| compound | space group | theory | remark | net spin moment [μB/atom] |
|---|---|---|---|---|
| LaPt | P63/mmc | DFT-r2SCAN | - | 0.0 |
| Ta$_2$WReB$_6$ | Amm2 | DFT-PBE | - | 0.0 |
| Mn2Fe2Se5 | Cm | DFT-r2SCAN | - | 0.0 |
| PH$_2$Cl$_3$ | R$\bar{3}$ | r²SCAN+D3 | - | 0.0 |
| Ba$_2$Co$_2$O$_5$ | C2/c | r²SCAN+U | - | 0.0 |
| Cs$_2$KAlF$_6$ | R$\bar{3}$m | DFT-r2SCAN | - | 0.0 |
| Ag2SnTe3 | C2/m | r²SCAN+rVV10 | - | 0.0 |
| Cs$_3$Pb$_4$O$_6$ | R3 | DFT-r2SCAN | - | 0.1 |
| CePt4Cd | F-43m | DFT-r2SCAN | - | 0.1 |
| LuZr$_4$Tl$_3$ | I4/mcm | DFT-r2SCAN | - | 0.4 |
| V2Be2CN2 | R-3m | r²SCAN+rVV10 | - | 0.0 |
| K2Na3Cd5O5F5 | P4mm | DFT-r2SCAN | - | 0.0 |
| Pt$_2$SnSi$_2$ | P6$_3$/mmc | DFT-r2SCAN | - | 0.0 |
| Cs2ZnSiS4 | Imm2 | DFT-HSE06 | - | 0.0 |
| K$_4$FeTe$_3$O$_{12}$ | R3m | DFT-r2SCAN | the magnetic order is undecided | 0.2 |
| SrRu$_2$P$_2$ | I4/mmm | r²SCAN+rVV10 | - | 0.0 |